DFT results

Within hybrid DFT (HSE06), Ga at the Zr position neighboring an interstitial F atom (Ga(Zr)–F(i)) in m-zirconia (charge -1, spin 1/2, about C1 symmetry, nucleus: O with 3 Zr at 2.06 to 2.14 Å, 2.49 Å from the atom with the most spin) (remark: this charge is never the stable one) is found to have an isotropic hyperfine parameter a for ¹⁷O of -7.00 MHz, an A_dip(¹⁷O) (A∥ = A_iso + 2A_dip) of -6.15 MHz, a C_Q(¹⁷O) of -1.03 MHz, a η_Q of 0.83, a net unpaired spin inside the atomic Voronoi polyhedron of 0.033 electrons and a l = 0 projected spin population in the atom's PAW sphere of 0.001 electrons.